DFT results

[HSE06] N substituting for O near the a-HfO2/a-InGa3Zn2O8 interface, within a-HfO2, 1.1 Å beyond interface 1, first shell of 3 Hf (remark: one site in one model; a metastable level; includes a wider rearrangement of the stack; not converged with the cell's size; this method missed its lab check): +4/+3 trap level above the valence band edge of amorphous InGa3Zn2O8 = 2.76 eV, thermodynamic transition level (+4/+3), energy below the conduction band minimum of amorphous InGa3Zn2O8 = 0.10 eV, +4/+3 trap level above the valence band edge of amorphous HfO2 = 2.21 eV, thermodynamic transition level (+4/+3), energy below the conduction band minimum of amorphous HfO2 = 3.34 eV, +3/+2 trap level above the valence band edge of amorphous InGa3Zn2O8 = 2.78 eV, thermodynamic transition level (+3/+2), energy below the conduction band minimum of amorphous InGa3Zn2O8 = 0.08 eV